At the r2SCAN meta-GGA level, gallium nitride (GaN) (space group F-43m) (shear plane (111), shear direction [1-10], remaining stresses zero) shows an interatomic distance of the most elongated Ga-N neighbor pair at 36.5% applied shear strain of 2.024 Å, an interatomic distance of the most elongated Ga-N neighbor pair at 38.5% applied shear strain of 2.032 Å and an interatomic distance of the most elongated Ga-N neighbor pair at 42% applied shear strain of 2.044 Å.